Computed values

ordered Sr2Sb0.25As0.75 in Amm2, no. 38 by DFT (PBEsol) => bulk modulus 32 GPa
IrNaS2 in P-3m1, no. 164 by GAM => bulk modulus 69 GPa
PtFeF6 in R-3, no. 148 by PET-OMat-S (machine-learned potential) => bulk modulus 32 GPa
NiIrV in P63/mmc, no. 194 by HSE06 hybrid DFT => bulk modulus 296 GPa
TiCoPtAl in I-4m2 by HSE06 hybrid DFT => bulk modulus 208 GPa
ZnPtBa2 in Amm2, no. 38 by PET-OMAD-S (machine-learned potential) => bulk modulus 28 GPa
ordered Mg0.5Zn0.5La2 in P4/mmm, no. 123 by DFT (PBEsol) => bulk modulus 34 GPa
AlGaNP in R3m, no. 160 by DFT (PBEsol) => bulk modulus 109 GPa
CsNO2 in Imm2, no. 44 by SevenNet-0 (machine-learned potential) (remark: doubtful: the cell is unstable against strain in DFT) => bulk modulus 15 GPa
TiSiO4 in F-43m, no. 216 by MACE-MPA-0 (machine-learned potential) => bulk modulus 105 GPa
rock salt InP by r2SCAN meta-GGA => bulk modulus 85 GPa; vs experimental value: bulk modulus 130 GPa (NaCl, high-pressure phase, extrapolated to zero pressure, ADXD)
Co2BaSb2 in I4/mmm, no. 139 by PET-OMat-S (machine-learned potential) => bulk modulus 47 GPa